dinickel trisulfide in R-3, rhombohedral was studied in r²SCAN, where its formation energy per atom equals -0.38 eV per atom.
Cr2InCs3Cl9 in P-3m1, trigonal was studied in r2SCAN+U+rVV10, where its formation energy per atom equals -1.75 eV per atom.
FeSrKF6 in P312, trigonal was studied in r2SCAN+U, where its formation energy per atom equals -3.23 eV per atom.
Zn3Co4Nb2 in C2/m, monoclinic was studied in r²SCAN, where its formation energy per atom equals -0.12 eV per atom.
When ZnSeO4 (phase not stated) is measured, the formation enthalpy is -664.73 kJ/mol (298.15 K, solution calorimetry). Within r²SCAN, zinc selenate in I-4, tetragonal is found to have a formation energy per atom of -1.01 eV per atom.
Within r²SCAN, Ca2Cu in Pnma is found to have a formation energy per atom of -0.01 eV per atom.
Within r²SCAN, CsAsOF4 in P21/c, monoclinic is found to have a formation energy per atom of -2.45 eV per atom.
Within r²SCAN, Ga2Ni9V in P4/mmm, tetragonal is found to have a formation energy per atom of -0.28 eV per atom.
NaPuGe2Br8 in P-1 was studied in r2SCAN+U, where its formation energy per atom equals -1.22 eV per atom.
Within r²SCAN, C14 Laves phase Mn2Th is found to have a formation energy per atom of -0.02 eV per atom.
Cs3Y2PuTe6 in C2/m was studied in r2SCAN+rVV10, where its formation energy per atom equals -1.60 eV per atom.
C6H11NO3 in P21 was studied in r2SCAN+rVV10, where its formation energy per atom equals -0.41 eV per atom.
MgFrSbTe3 in P21/m, monoclinic was studied in r2SCAN+rVV10, where its formation energy per atom equals -0.76 eV per atom.
Within r²SCAN, TlKGeF6 in P312, trigonal is found to have a formation energy per atom of -2.67 eV per atom.
Within r2SCAN+U, spinel Mn3ZnLi2O8 is found to have a formation energy per atom of -2.03 eV per atom.
FeRhNbO6 in P42nm was studied in r2SCAN+U, where its formation energy per atom equals -1.91 eV per atom.
Within r²SCAN, Pt9TiZr2 in P4/mmm, tetragonal is found to have a formation energy per atom of -1.04 eV per atom.
VBO4 in P-1, triclinic was studied in r²SCAN, where its formation energy per atom equals -2.46 eV per atom.
AuNi2Nb2 in P4/mbm, tetragonal was studied in r²SCAN, where its formation energy per atom equals -0.19 eV per atom.
Within r2SCAN+rVV10, PuNaTeSe in R3m, rhombohedral is found to have a formation energy per atom of -1.56 eV per atom.
Zn17Sc2 in R-3m, rhombohedral was studied in r²SCAN, where its formation energy per atom equals -0.21 eV per atom.
Within r²SCAN, Pu4ZrO10 in R-3m is found to have a formation energy per atom of -3.58 eV per atom.
As2OS2 in P1, triclinic was studied in r2SCAN+rVV10, where its formation energy per atom equals -0.50 eV per atom.
Ba7At2Cl12 in P-6, hexagonal was studied in r2SCAN+rVV10, where its formation energy per atom equals -2.88 eV per atom.